Simulation summary

PBEsol run on configuration 295123 of 2 Cl and 1 O on Si(001) finished: energy relative to the starting structure = -0.71 eV